Calculated properties

formula & case & theory & remark & hopping barrier to a neighbouring vacant Mo site [eV] & Q − Q_self for the vacancy hop, with Mo as the self-diffusing atom (barrier difference less binding) [eV] \\
\hline
Ag-for-Mo substitution in amorphous Mo₂C & mean over sites & RPBE on r2SCAN geometries & not checked against measurements; a learned potential made the glass; only 2 sites gave a value; sites were chosen for an easy hop of the host's atom & 0.13 & -1.00 \\